Calculated properties

Crystal; Case; Method; Remark; Energy of the molecule beside the bond before it reacts (relative to the free gas and the empty glass) [eV]
Si₃₂C₁₆O₄₈H₃₂ model of organosilicate glass (SiCOH) in which one bridge in four is CH₂; reaction Si-C + HCl → Si-Cl + H-C of one molecule with one Si-C bond, one bond selected for low E_product, r = 1.9 Å, θ(Si–C–X) = 108°/109°/117°, nearest neighbors of attacked Si: 1 O and 3 C, of leaving C: 2 H and 2 Si; r2SCAN+rVV10; "not checked against measurements; the glass is a bond-switching model"; -0.24